crystal  symmetry  system  functional  remark  segregation energy per Cr atom from the bulk to the relaxed fracture surface (negative for an embrittler) [eV]  relative shift of the relaxed separation work from the pure-crystal value [%]  energy per unit cross-sectional area to cleave into two relaxed surfaces [J/m2]
tantalum(III) nitride  P-6m2, #187  decohesion at a (10-10) layer of chromium atoms substituting for tantalum, WC-type structure, 2.95 Cr per nm² or 1 per 4 primitive cells of the plane, neutral cell, cut between atomic planes 1.70 Å apart, with N outermost on one side and Ta on the other  r2SCAN+rVV10 on r2SCAN geometries  not checked against measurements; r2SCAN probably overstates the clean faces' magnetism; the clean faces are a reconstruction, which may need heat to form  -0.47  -4.5  4.71